{"compound": "CsS2Y", "space_group": "R-3m", "method": "WC", "computed smallest direct gap [eV]": 2.576}
{"compound": "Br2ILi", "space_group": "P6_3/mmc", "method": "hybrid DFT (HSE06)", "computed smallest direct gap [eV]": 1.719}
{"compound": "Al2N5Sc2Y", "space_group": "R3m", "system": "under biaxial strain of -3% in the (0001) plane", "method": "DFT (r2SCAN)", "computed smallest direct gap [eV]": 1.174}
{"compound": "BaCaMg4Sb4", "space_group": "Cmmm", "system": "on the lattice of BaCaMg4Bi4", "method": "LAK", "computed smallest direct gap [eV]": 0.820}
{"compound": "Be2Mg3Se2Te3", "space_group": "R3m", "system": "+2% biaxial strain in the (0001) plane, other dimensions held", "method": "hybrid DFT (HSE06)", "computed smallest direct gap [eV]": 2.263, "hole mass (harmonic mean over directions) [m_e]": 0.483, "energy relative to the unstrained cell [meV/atom]": 6.516, "mean in-plane stress, positive in tension [GPa]": 1.937}
{"compound": "SSeZr", "space_group": "P-4m2", "method": "hybrid DFT (HSE06)", "computed smallest direct gap [eV]": 0.768}
{"compound": "Rb2SnCl4I2", "space_group": "I4/mmm", "method": "evGW0@r²SCAN", "computed smallest direct gap [eV]": 3.939, "median energy of the optical transitions [eV]": 10.77}
{"compound": "ScC3O6H3", "space_group": "R3m", "method": "DFT (LDA)", "computed smallest direct gap [eV]": 3.461}
{"compound": "C16H10ZnN4O2", "space_group": "P-1", "system": "-1.2% uniaxial strain along [100]", "method": "HSE06+D3", "computed smallest direct gap [eV]": 3.495, "energy relative to the unstrained cell [meV/atom]": 0.133, "uniaxial stress, positive in tension [GPa]": -0.033}
{"compound": "NS2", "space_group": "P4_2nm", "system": "pressure: 4 GPa", "method": "rev-vdW-DF2", "computed smallest direct gap [eV]": 1.050}
{"compound": "Sr2PtNiO6", "space_group": "R-3", "system": "-1.5% biaxial strain in the (11-20) plane", "method": "DFT (r2SCAN)", "remark": "doubtful: the gap is so narrow that the bands may be crossed or inverted", "computed smallest direct gap [eV]": 0.276}
{"compound": "AgBC4N3P", "space_group": "R3m", "system": "+2.4% strain along the [11-20] axis, no transverse cell relaxation", "method": "PBEsol+D3", "computed smallest direct gap [eV]": 4.039}
{"compound": "Al3Ga3P4Sb2", "space_group": "P3m1", "system": "cell parameters taken from Ga3Al3P4As2", "method": "hybrid DFT (HSE06)", "computed smallest direct gap [eV]": 0.857, "shear modulus (Hill average) [GPa]": 45.08, "Young's modulus (Hill average) [GPa]": 118.1, "elastic constant C11 [GPa]": 171.1, "elastic constant C12 [GPa]": 70.41, "elastic constant C13 [GPa]": 64.05}
{"compound": "zinc-blende Si0.5Ge0.5", "method": "hybrid DFT (HSE06)", "computed smallest direct gap [eV]": 2.498}
{"compound": "Ba3MgTa2O9", "space_group": "P-3m1", "system": "at 3 GPa", "method": "HISS", "computed smallest direct gap [eV]": 5.915}
{"compound": "hexagonal GaInO3", "space_group": "P6_3/mmc", "system": "applied [11-20]–[0001] shear of +3.38%", "method": "rSCAN", "computed smallest direct gap [eV]": 2.372, "experiment": "unstrained GaInO3 (β-Ga2O3 type, C2/m): band gap 3.3 eV (approximate)"}
{"compound": "SnCd4Te5", "space_group": "R3m", "method": "hybrid DFT (HSE06)", "computed smallest direct gap [eV]": 1.541}
{"compound": "MgPbSeTe", "space_group": "Pmm2", "method": "HSE06@PBE", "computed smallest direct gap [eV]": 0.669}
{"compound": "BaBiLi", "space_group": "P6_3/mmc", "method": "GW (G₀W₀@HSE06)", "computed smallest direct gap [eV]": 1.392}
{"compound": "Al2PbZrO6", "space_group": "R3", "method": "BLYP", "computed smallest direct gap [eV]": 3.585}
{"compound": "InN8ScY6", "space_group": "P2/m", "system": "+1.6% [100] uniaxial strain", "method": "DFT (r2SCAN)", "computed smallest direct gap [eV]": 0.899}
{"compound": "sulfurous anhydride (SO2)", "space_group": "Cc", "method": "r²SCAN0", "computed smallest direct gap [eV]": 5.675}
{"compound": "KNCO", "space_group": "R3m", "method": "GW (G₀W₀@PBE)", "computed smallest direct gap [eV]": 7.787}
{"compound": "LiTaSe3", "space_group": "Pnma", "method": "DFT (PBEsol)", "remark": "doubtful: the gap is so narrow that the bands may be crossed or inverted", "computed smallest direct gap [eV]": 0.092}